DFT results

formula; space group; case; functional; remark; result
RuTiO4; Cmmm, No. 65; Ta substitutional on Ti, 1 in 4; HSEsol; -; "total spin magnetic moment of the cell 7 μ_B; largest on-site spin moment 1.066 μ_B"
Cs2Rb2PCl; R-3m, No. 166; S substitutional on Cl, 1 in 4; PBE+D4; doubtful; "total spin magnetic moment of the cell 0.000 μ_B; largest on-site spin moment 0.000 μ_B"
Mg2SSe; P3m1, No. 156; P substitutional on Se, 1 in 9; PBE; -; "total spin magnetic moment of the cell 1 μ_B; largest on-site spin moment 0.263 μ_B"
CdMg3F8; Cmcm, No. 63; Na substitutional on Mg (site 2 of 2), 1 in 6; PBEsol; doubtful; "total spin magnetic moment of the cell 0.124 μ_B; largest on-site spin moment 0.066 μ_B"
K3CsBr4; Im-3m, No. 229; Te substitutional on Br, 1 in 16; PBE; -; "total spin magnetic moment of the cell 1 μ_B; largest on-site spin moment 0.335 μ_B"
hafnium diselenide (HfSe2); -; neutral Hf-site vacancy in a sheet, under +1% of biaxial strain in its plane, 36-atom cell; PBEsol; doubtful: the moment doesn't fit the electron count, so bands are partly filled on this k-mesh; "total spin magnetic moment of the cell 1.5 μ_B; largest on-site spin moment 0.106 μ_B"
AlGa5P6; P3m1, No. 156; Cd substitutional on Al, 1 in 4; PBE+D3; doubtful: a missing or small moment may come from starting with too little spin, or none; "total spin magnetic moment of the cell 0.000 μ_B; largest on-site spin moment 0.000 μ_B"
β-yttrium disilicate; -; Ti substitutional on Y, 1 in 8; PBE; -; "total spin magnetic moment of the cell 1 μ_B; largest on-site spin moment 0.717 μ_B"
SiGe5N8; Pm, No. 6; neutral Ge-site vacancy (site 2 of 5), 28-atom cell; PBE; -; total spin magnetic moment of the cell 4 μ_B
molybdenum ditelluride (MoTe2); -; As substitutional on Te in a sheet, 12.5% As; PBE; doubtful: the moment doesn't fit the electron count, so bands are partly filled on this k-mesh; "total spin magnetic moment of the cell 0.637 μ_B; largest on-site spin moment 0.104 μ_B"
GeSi2; P-3m1, No. 164; Bi substitutional on Ge, under +1% of biaxial strain in the (0001) plane ({111} on the underlying cubic axes), 1 in 8; HSE06; doubtful; "total spin magnetic moment of the cell 0.500 μ_B; largest on-site spin moment 0.007 μ_B"
Ni3Cu3Sn2; P-6m2; Co substituting for Cu, 11.1% Co; PBEsol; doubtful; "total spin magnetic moment of the cell 0.144 μ_B; largest on-site spin moment 0.113 μ_B"